When Si in place of Zr at the 180° domain wall on (100) in polar orthorhombic (Pca21) ZrO2 (with the tetragonal pattern kept and the polar layers in register, charge 0, defect at (0, 0, 0) of the non-polar parent's cell, one defect per 51 Å² of wall) is calculated with LDA on r2SCAN+rVV10 geometries (remark: not checked against measurements; the defect partly reverses its neighbours; the two domains differ here, though by symmetry they shouldn't; the wall slides freely from some places; the fixed cell favours places midway through a step), the trapping energy of the defect at the domain wall, positive if attractive is 0.498 eV. We ran LDA on r2SCAN+rVV10 geometries on Si_Hf at the 180° domain wall on (010) in polar orthorhombic HfO2 (space group Pca2_1) (tetragonal motif maintained across the boundary, polar layers not offset, defect with charge 0 at (0, 0, 0) in the paraelectric parent cell, 53 Å² of boundary per defect) (remark: not checked against measurements; the wall slides freely from some places; the wall is held partway through a step, so it depends on the defects' spacing) and found that its trapping energy of the defect at the domain wall, positive if attractive is 0.857 eV. When N in place of O at the 180° domain wall on (100) in polar orthorhombic (Pca21) ZrO2 (with the tetragonal pattern reversed and the polar layers in register, charge -1, defect at (0.25, 0.75, 0.25) of the non-polar parent's cell, 3-fold O site, one defect per 51 Å² of wall) is calculated with r2SCAN on r2SCAN+rVV10 geometries (remark: not checked against measurements; the wall slides freely from some places; uncorrected for its images' field, which can attract the wall), the trapping energy of the defect at the domain wall, positive if attractive is 0.030 eV. We ran PBEsol on r2SCAN+rVV10 geometries on Mg in place of Zn paired with a vacancy of O at the 180° domain wall on (21-30) in wurtzite ZnO (an IDB* with a kink every 2½ cells, whose step moves those kinks, charge 0, defect at (0.333, 0.667, 0) and (0.333, 0.667, -0.5) of the non-polar parent's cell, one defect per 89 Å² of wall) (remark: not checked against measurements) and found that its trapping energy of the defect at the domain wall, positive if attractive is 0.094 eV and its absolute domain-to-domain energy difference of the defect is 0.435 eV. When the Fe_Ti–V_O pair at a (100)-oriented 180° domain wall of tetragonal PbTiO3 (with a and b clamped to SrTiO3, charge +1, defect at (0.5, 0.5, 0.5) and (0, 0.5, 0.5) of the non-polar parent's cell, one defect per 65 Å² of wall) is calculated with HSE06 on r2SCAN+rVV10 geometries (remark: not checked against measurements; uncorrected for its images' field, which can attract the wall), the trapping energy of the defect at the domain wall, positive if attractive is 0.398 eV and the absolute domain-to-domain energy difference of the defect is 0.001 eV. We ran HSE06 on r2SCAN+rVV10 geometries on Sc substituting for Ga paired with O substituting for N at the 180° domain wall on (21-30) in wurtzite GaN (IDB* inversion domain boundary, kinks every 2½ unit cells, wall step by motion of these kinks, defect charge +1, positions (0.333, 0.667, 0) and (-0.333, 0.333, 0) in units of the nonpolar parent's lattice vectors, 1 defect per 87 Å² of wall) (remark: not checked against measurements; uncorrected for its images' field, which can attract the wall) and found that its trapping energy of the defect at the domain wall, positive if attractive is 0.269 eV and its absolute domain-to-domain energy difference of the defect is 0.000 eV. We ran LDA on r2SCAN+rVV10 geometries on Lu on the Al site at the 180° domain boundary on the (11-20) plane in wurtzite AlN (armchair polarity inversion boundary, 0 charge state, one defect for every 107 Å² of boundary) (remark: not checked against measurements) and found that its trapping energy of the defect at the domain wall, positive if attractive is 0.021 eV and its absolute domain-to-domain energy difference of the defect is 0.000 eV. We ran r2SCAN+rVV10 on V_O point defect at the 180° DW on (010) in o-Hf0.5Zr0.5O2 (Pca2_1) (with the tetragonal pattern reversed and the polar layers in register, which is locally Pbca, cations ordered in planes that alternate along c, charge +1, defect at (0.25, 0.75, 0.25) of the non-polar parent's cell, 3-fold O site, one defect per 53 Å² of wall) (remark: not checked against measurements; uncorrected for its images' field, which can attract the wall) and found that its trapping energy of the defect at the domain wall, positive if attractive is 0.000 eV and its absolute domain-to-domain energy difference of the defect is 0.000 eV. We ran r2SCAN on r2SCAN+rVV10 geometries on La_Hf at the 180° domain wall on (010) in polar orthorhombic HfO2 (space group Pca2_1) (Pbca-like wall, tetragonal mode reversed, polar layers in registry, charge state -1, defect at (0, 0, 0) in the nonpolar parent cell, one defect per 53 Å² of wall) (remark: not checked against measurements; uncorrected for its images' field, which can attract the wall) and found that its trapping energy of the defect at the domain wall, positive if attractive is 0.082 eV and its absolute domain-to-domain energy difference of the defect is 0.000 eV. We ran PBEsol on r2SCAN+rVV10 geometries on Ca in place of Li at the 180° domain wall on (11-20) in R3c LiNbO3 (the Y wall, charge +1, defect at (0.25, 0.25, 0.25) of the non-polar parent's rhombohedral cell, one defect per 82 Å² of wall) (remark: not checked against measurements; uncorrected for its images' field, which can attract the wall) and found that its trapping energy of the defect at the domain wall, positive if attractive is 0.026 eV and its absolute domain-to-domain energy difference of the defect is 0.001 eV. We ran HSE06 on r2SCAN+rVV10 geometries on C on the N site at the 180° domain boundary on the (10-10) plane in wurtzite AlN (zigzag IDB*, defect charge -1 e, 1 defect/185 Å² of domain wall) (remark: not checked against measurements; uncorrected for its images' field, which can attract the wall) and found that its trapping energy of the defect at the domain wall, positive if attractive is 0.030 eV and its absolute domain-to-domain energy difference of the defect is 0.000 eV. We ran LDA on r2SCAN+rVV10 geometries on the Mg_Ti–V_O pair at a (100)-oriented 180° domain wall of tetragonal PbTiO3 (with a and b clamped to SrTiO3, charge 0, defect at (0.5, 0.5, 0.5) and (0.5, 0.5, 0) of the non-polar parent's cell, one defect per 65 Å² of wall) (remark: not checked against measurements; the defect partly reverses its neighbours) and found that its trapping energy of the defect at the domain wall, positive if attractive is 0.082 eV and its absolute domain-to-domain energy difference of the defect is 0.232 eV. We ran LDA on r2SCAN+rVV10 geometries on Y_Zr–V_O complex at the 180° (010) domain wall in orthorhombic Pca2_1 ZrO2 (tetragonal mode unflipped at the wall, zero polar-layer shift, total defect charge +1, sites (0, 0, 0) and (0.25, -0.25, 0.25) of the nonpolar prototype cell, 3-fold O site, areal pair density 1/(54 Å²)) (remark: not checked against measurements; the defect's form is only metastable; the wall slides freely from some places; uncorrected for its images' field, which can attract the wall) and found that its trapping energy of the defect at the domain wall, positive if attractive is 0.458 eV. When La in place of Zr paired with a vacancy of O at the 180° domain wall on (010) in polar orthorhombic (Pca21) ZrO2 (with the tetragonal pattern reversed and the polar layers in register, which is locally Pbca, charge +1, defect at (0, 0, 0) and (0.25, -0.25, 0.25) of the non-polar parent's cell, 3-fold O site, one defect per 54 Å² of wall) is calculated with r2SCAN on r2SCAN+rVV10 geometries (remark: not checked against measurements; the defect's form is only metastable; uncorrected for its images' field, which can attract the wall), the trapping energy of the defect at the domain wall, positive if attractive is 0.070 eV and the absolute domain-to-domain energy difference of the defect is 0.002 eV. When Si on the Al site at the 180° domain boundary on the (10-10) plane in wurtzite AlN (+2% in-plane (0001) biaxial strain, zigzag inversion domain wall IDB*, charge +1, wall coverage of one defect per 93 Å²) is calculated with LDA on r2SCAN+rVV10 geometries (remark: not checked against measurements; uncorrected for its images' field, which can attract the wall), the trapping energy of the defect at the domain wall, positive if attractive is 0.076 eV and the absolute domain-to-domain energy difference of the defect is 0.000 eV. We ran r2SCAN+rVV10 on Be on the Al site at the 180° domain boundary on the (21-30) plane in wurtzite AlN (stepped IDB* (a kink each 2½ cells), propagating through movement of those kinks, net defect charge -1, one defect in each 82 Å² of wall) (remark: not checked against measurements; uncorrected for its images' field, which can attract the wall) and found that its trapping energy of the defect at the domain wall, positive if attractive is 0.155 eV and its absolute domain-to-domain energy difference of the defect is 0.000 eV. We ran HSE06 on r2SCAN+rVV10 geometries on Ti_Hf at the 180° domain wall on (100) in polar orthorhombic HfO2 (space group Pca2_1) (tetragonal motif maintained across the boundary, polar layers not offset, defect with charge 0 at (0, 0, 0) in the paraelectric parent cell, 51 Å² of boundary per defect) (remark: not checked against measurements; the fixed cell favours places midway through a step) and found that its trapping energy of the defect at the domain wall, positive if attractive is 0.107 eV. When an Sc_Ga–V_N pair at the 180° domain wall lying in the (10-10) plane of wurtzite GaN (zigzag IDB*, q = +1, defect sites (0.333, 0.667, 0) and (-0.333, 0.333, 0) in the nonpolar parent cell, 1 defect per 99 Å²) is calculated with LDA on r2SCAN+rVV10 geometries (remark: not checked against measurements; uncorrected for its images' field, which can attract the wall), the trapping energy of the defect at the domain wall, positive if attractive is 0.410 eV and the absolute domain-to-domain energy difference of the defect is 0.000 eV. When Nb_Hf at the 180° domain wall on (100) in polar orthorhombic HfO2 (space group Pca2_1) (tetragonal motif maintained across the boundary, polar layers not offset, defect with charge +1 at (0, 0, 0) in the paraelectric parent cell, 51 Å² of boundary per defect) is calculated with HSE06 on r2SCAN+rVV10 geometries (remark: not checked against measurements; the fixed cell favours places midway through a step; uncorrected for its images' field, which can attract the wall), the trapping energy of the defect at the domain wall, positive if attractive is 0.082 eV. When Si_Hf at the 180° domain wall on (100) in polar orthorhombic Hf0.5Zr0.5O2 (space group Pca2_1) (with the tetragonal pattern reversed and the polar layers in register, cations ordered in planes that alternate along c, charge 0, defect at (0, 0, 0) of the non-polar parent's cell, one defect per 51 Å² of wall) is calculated with r2SCAN on r2SCAN+rVV10 geometries (remark: not checked against measurements; the defect partly reverses its neighbours; the wall doesn't stay at some places; the wall slides freely from some places), the trapping energy of the defect at the domain wall, positive if attractive is 0.067 eV. We ran LDA on r2SCAN+rVV10 geometries on H_O at the 180° domain wall on (010) in polar orthorhombic HfO2 (space group Pca2_1) (tetragonal mode preserved across the wall, polar layers in registry, charge state +1, defect at (0.25, 0.25, 0.25) in the nonpolar parent cell, 4-fold coordinated O site, one defect per 53 Å² of wall) (remark: not checked against measurements; uncorrected for its images' field, which can attract the wall) and found that its trapping energy of the defect at the domain wall, positive if attractive is 0.439 eV and its absolute domain-to-domain energy difference of the defect is 0.001 eV. When a protonic defect bonded to O at the (010) 180° domain wall of ferroelectric orthorhombic ZrO2 (space group Pca2₁) (tetragonal mode preserved across the wall, polar layers in registry, charge state +1, defect at (0.25, 0.75, 0.25) in the nonpolar parent cell, 3-fold coordinated O site, one defect per 54 Å² of wall) is calculated with r2SCAN on r2SCAN+rVV10 geometries (remark: not checked against measurements; the proton changes its anion as the wall passes; the wall slides freely from some places; a lower form on the path isn't counted; uncorrected for its images' field, which can attract the wall), the trapping energy of the defect at the domain wall, positive if attractive is -0.009 eV. When a vacant N site at the (10-10)-oriented 180° domain wall in w-AlN (+4% in-plane (0001) biaxial strain, zigzag inversion domain wall IDB*, charge +1, wall coverage of one defect per 94 Å²) is calculated with PBEsol on r2SCAN+rVV10 geometries (remark: not checked against measurements; uncorrected for its images' field, which can attract the wall), the trapping energy of the defect at the domain wall, positive if attractive is 0.138 eV and the absolute domain-to-domain energy difference of the defect is 0.000 eV. When Mg in place of Ga paired with Hf in place of Ga at the 180° domain wall on (10-10) in wurtzite GaN (the zigzag inversion boundary IDB*, charge 0, defect at (0.333, 0.667, 0) and (-0.667, -0.333, 0) of the non-polar parent's cell, one defect per 99 Å² of wall) is calculated with PBEsol on r2SCAN+rVV10 geometries (remark: not checked against measurements), the trapping energy of the defect at the domain wall, positive if attractive is 0.151 eV and the absolute domain-to-domain energy difference of the defect is 0.000 eV. When La_Hf at the 180° domain wall on (010) in polar orthorhombic Hf0.5Zr0.5O2 (space group Pca2_1) (with the tetragonal pattern kept and the polar layers in register, cations ordered in planes that alternate along c, at -2% biaxial strain across the polar axis, charge -1, defect at (0, 0, 0) of the non-polar parent's cell, one defect per 53 Å² of wall) is calculated with r2SCAN on r2SCAN+rVV10 geometries (remark: not checked against measurements; the periodic cell distorts the wall's potential step; a lower state, in which the wall leaves or distant rows reverse, isn't counted; uncorrected for its images' field, which can attract the wall), the trapping energy of the defect at the domain wall, positive if attractive is 0.413 eV. We ran PBEsol on r2SCAN+rVV10 geometries on B substituting for Al paired with O substituting for N at the 180° domain wall on (11-20) in wurtzite AlN (inversion boundary with armchair geometry, one defect of charge +1 per 107 Å² of boundary, on sites (0.333, 0.667, 0) and (-0.333, 0.333, 0) of the nonpolar prototype cell) (remark: not checked against measurements; uncorrected for its images' field, which can attract the wall) and found that its trapping energy of the defect at the domain wall, positive if attractive is 0.435 eV and its absolute domain-to-domain energy difference of the defect is 0.000 eV. We ran HSE06 on r2SCAN+rVV10 geometries on Sc in place of Al at the 180° domain wall on (21-30) in wurtzite AlN (an IDB* with a kink every 2½ cells, whose step moves those kinks, charge 0, one defect per 82 Å² of wall) (remark: not checked against measurements) and found that its trapping energy of the defect at the domain wall, positive if attractive is 0.077 eV and its absolute domain-to-domain energy difference of the defect is 0.000 eV. When Al_Hf–V_O complex at the 180° (010) domain wall in orthorhombic Pca2_1 Hf0.5Zr0.5O2 (with the tetragonal pattern reversed and the polar layers in register, which is locally Pbca, cations ordered in planes that alternate along c, charge +1, defect at (0, 0, 0) and (-0.25, -0.25, 0.25) of the non-polar parent's cell, 3-fold O site, one defect per 53 Å² of wall) is calculated with HSE06 on r2SCAN+rVV10 geometries (remark: not checked against measurements; uncorrected for its images' field, which can attract the wall), the trapping energy of the defect at the domain wall, positive if attractive is 0.041 eV and the absolute domain-to-domain energy difference of the defect is 0.001 eV. We ran LDA on r2SCAN+rVV10 geometries on Al_Hf at the 180° domain wall on (010) in polar orthorhombic HfO2 (space group Pca2_1) (Pbca-like wall, tetragonal mode reversed, polar layers in registry, charge state -1, defect at (0, 0, 0) in the nonpolar parent cell, one defect per 53 Å² of wall) (remark: not checked against measurements; uncorrected for its images' field, which can attract the wall) and found that its trapping energy of the defect at the domain wall, positive if attractive is 0.010 eV and its absolute domain-to-domain energy difference of the defect is 0.000 eV. We ran r2SCAN+rVV10 on Nb substituting for Ti at the head-to-tail 90° (101) domain wall in tetragonal PbTiO3 (q = +1, defect at (x, y, z) = (0.5, 0.5, 0.5) in the nonpolar parent cell, 1 defect/89 Å² of DW) (remark: not checked against measurements; the periodic cell distorts the wall's potential step; uncorrected for its images' field, which can attract the wall) and found that its trapping energy of the defect at the domain wall, positive if attractive is 0.072 eV and its absolute domain-to-domain energy difference of the defect is 0.003 eV. We ran LDA on r2SCAN+rVV10 geometries on O on the N site at the 180° domain boundary on the (21-30) plane in wurtzite AlN (IDB*, 1 kink/2½ cells, kinks shift with the DW step, ε_biaxial = +4% ⊥ polar axis, q = +1, 1 defect/83 Å² of DW) (remark: not checked against measurements; uncorrected for its images' field, which can attract the wall) and found that its trapping energy of the defect at the domain wall, positive if attractive is 0.098 eV and its absolute domain-to-domain energy difference of the defect is 0.001 eV. When Ge on the Ga site at the 180° domain boundary on the (10-10) plane in wurtzite GaN (zigzag IDB*, defect charge +1 e, 1 defect/99 Å² of domain wall) is calculated with LDA on r2SCAN+rVV10 geometries (remark: not checked against measurements; uncorrected for its images' field, which can attract the wall), the trapping energy of the defect at the domain wall, positive if attractive is 0.104 eV and the absolute domain-to-domain energy difference of the defect is 0.000 eV.